DFT results

| formula | case | functional | remark | result |
|---|---|---|---|---|
| SiO2(101) surface (α-cristobalite) bearing 4.9 OH/nm² as single silanols | reaction O-H* + BCl3 → O-BCl2* + HCl (first ligand exchange), 1.63 nm² cell | ωB97M-V//r2SCAN+rVV10 | not checked against measurements | energy of adsorption before reaction, with negative values for bound states -0.71 eV; reaction energy at the most stable site found, from separated reactants to separated products -0.73 eV |
| Si(001)-(2×1):H | reaction GeH2(g) + H* → GeH3* (insertion in a surface bond) at a surface Si atom, 2.36 nm² cell | rev-vdW-DF2//r2SCAN+rVV10 | not checked against measurements | energy of adsorption before reaction, with negative values for bound states -0.95 eV; energy of reaction, from isolated reactants to product -2.00 eV |